Calculated properties

Task: estimate the r²SCAN ΔSCF result for Ge on Al's site next to S on N's site in wurtzite AlN [P63mc] (charge 0, atom: S with 3 Al at 2.22 to 2.25 Å and 1 Ge at 2.49 Å, part of the defect) (remark: such values missed their lab check, which had only other elements).
Answer: ΔEB(S 2p) relative to S_N (q = +1) -0.76 eV, initial-state S 2p binding-energy shift with respect to the S_N defect with charge +1 -0.55 eV and core-hole screening contribution to the S 2p binding-energy shift with respect to substitutional S_N with charge +1 -0.21 eV

Task: estimate the PBEsol ΔSCF on r²SCAN geometries result for a Nb–vacancy defect pair (Nb(W)–V(W)) in 2H-WS2 (2H polytype, at the measured lattice, charge -1, atom: S with 1 W at 2.36 Å and 1 Nb at 2.40 Å, 2.4 Å from the defect) (remark: such values missed their lab check, which had only other elements; less sure, as charge may have moved towards the hole).
Answer: S 2p XPS chemical shift relative to the defect-free host -1.77 eV